Simulation summary

formula; symmetry; case; functional; remark; result
ordered In0.25Al0.75P; P-43m; Au_i, chemically ordered alloy; HSE06; -; "nearest-neighbor Au-P distance (charge state +1) 2.30 Å; nearest-neighbor Au-P distance (charge state 0) 2.30 Å; nearest-neighbor Au-P distance (charge state -1) 2.31 Å"
zinc blende GaP; F-43m; Au_Ga; DD-RSH-CAM; this charge state isn't settled; "nearest-neighbor Au-P distance (charge state +1) 2.37 Å; Au displacement from the ideal lattice site, charge state +1 0.11 Å"
InAlP2; P-4m2; Au on In's site; HSE06; -; "nearest-neighbor Au-P distance (charge state +1) 2.43 Å; Au displacement from the ideal lattice site, charge state +1 0.02 Å; nearest-neighbor Au-P distance (charge state 0) 2.46 Å; Au displacement from the ideal lattice site, charge state 0 0.01 Å; nearest-neighbor Au-P distance (charge state -1) 2.44 Å; Au displacement from the ideal lattice site, charge state -1 0.02 Å"